Calculated properties

## K2LuAlO4 (P2/m, No. 10)
r²SCAN results
average volume per atom: 13 Å³/atom

## YNiCuSi2 (I-4m2, No. 119)
r²SCAN results
formation energy from the elements: -0.8 eV/atom

## W2PtPd3 (Pmm2, No. 25)
EAM (force field) results
remark: without LO-TO splitting
highest phonon wavenumber at q = 0 (without LO–TO splitting): 182 cm^-1

## PbHgS2 (Amm2, No. 38)
vdW-DF-C09 results
lowest q = 0 optical phonon frequency ν_opt (minus sign if imaginary): 19.15 cm^-1